When Sn₃AlRu₄ (space group #229) is calculated with DFT-r2SCAN, the mean atomic volume is 15.7 Å³/atom. We ran DFT-r2SCAN on Cd₄KSb₃ (space group #123) and found that its mean atomic volume is 31.2 Å³/atom. We ran WC on ZnBa₃N₂O (space group #123) and found that its mean atomic volume is 21.7 Å³/atom. We ran PET-OMat-S (machine-learned potential) on AuGa5 (space group P-62m) and found that its mean atomic volume is 18.9 Å³/atom.